r2SCAN meta-GGA gives Rb2Li14Hf3O14 [Immm] a Li–O nearest-neighbor distance of 1.89 Å, a Hf–O nearest-neighbor distance of 2.03 Å and a Rb–O nearest-neighbor distance of 3.03 Å.
r2SCAN+rVV10 predicts that Li2(NH3)8Te2 [P-1] has a N–H nearest-neighbor distance of 1.02 Å, a Li–N nearest-neighbor distance of 2.05 Å and a Te–Te nearest-neighbor distance of 2.78 Å.
r2SCAN meta-GGA gives Sc2NiSi [Amm2] a Ni–Si nearest-neighbor distance of 2.42 Å, a Sc–Ni nearest-neighbor distance of 2.75 Å and a Sc–Si nearest-neighbor distance of 2.75 Å.
r2SCAN+rVV10 gives C13H20Br2O5 [P1] a H–O nearest-neighbor distance of 0.97 Å, a C–H nearest-neighbor distance of 1.09 Å, a C–O nearest-neighbor distance of 1.22 Å and a C–Br nearest-neighbor distance of 1.96 Å.
r2SCAN+rVV10 predicts that Tl3YNp2Te6 [C2/m] has an Y–Te nearest-neighbor distance of 3.10 Å, a Np–Te nearest-neighbor distance of 3.15 Å and a Tl–Te nearest-neighbor distance of 3.43 Å.
r2SCAN+rVV10 gives half-Heusler NdPdBi a Nd–Pd nearest-neighbor distance of 2.94 Å and a Pd–Bi nearest-neighbor distance of 2.94 Å.
r2SCAN+rVV10 gives La3CSe2 [C2/c] a La–C nearest-neighbor distance of 2.54 Å and a La–Se nearest-neighbor distance of 3.02 Å.
r2SCAN meta-GGA gives NiAuGe2 [P-3m1] a Ni–Ge nearest-neighbor distance of 2.41 Å and a Ni–Au nearest-neighbor distance of 2.61 Å.